* OH-terminated amorphous SiO2 (4.1 OH nm⁻²), surface Si atom (bonded to 3 O, and to C of the adsorbate; 0.9 Å below the adsorbate-free surface's top heavy atom) beside reacted AlMe3 (split into C2H6Al (on O) and CH3 (on Si)), surface coverage 0.69 nm⁻²: r²SCAN on r²SCAN+rVV10 geometries (remark: one small patch, and a learned potential made the glass; the surface is metastable, as it has a lower form; other products may be lower) Si Bader charge (ground state) 3.10 e, q_Bader(Si) with the core hole (hole charge included) 2.95 e
* (0001) face of beta-Si3N4 bearing 6.0 NH2 and 6.0 NH species per square nanometre, Si atom (bonded to 3 Cl and Si) of intact adsorbed Si2Cl6, surface coverage 0.67 nm⁻²: r²SCAN on r²SCAN+rVV10 geometries Si Bader charge (ground state) 2.02 e, q_Bader(Si) with the core hole (hole charge included) 1.37 e, Bader electrons gained by the adsorbate upon core-hole creation (overestimates the charge transfer) 0.11
* bare (100)-oriented silicon surface with asymmetric dimers in a primitive (2×2) pattern, surface Si atom (bonded to 3 Si, and to Cl of the adsorbate; 0.4 Å below the adsorbate-free surface's top heavy atom; one of 2 alike) beside intact adsorbed AlCl3, surface coverage 0.85 nm⁻²: r²SCAN on r²SCAN+rVV10 geometries Si Bader charge (ground state) 0.08 e, q_Bader(Si) with the core hole (hole charge included) -0.73 e
* bare CoSi2(111), ending in a Si-Co-Si trilayer, surface Si atom (bonded to 3 Co and 3 Si, and to O of the adsorbate; 0.1 Å below the adsorbate-free surface's top heavy atom) beside reacted CF3COOH (split into OH (on Co and Si) and C2F3O (on Co and Si)), coverage 0.91 per nm²: r²SCAN on r²SCAN+rVV10 geometries (remark: other products may be lower) Si Bader charge (ground state) 1.11 e, q_Bader(Si) with the core hole (hole charge included) 0.26 e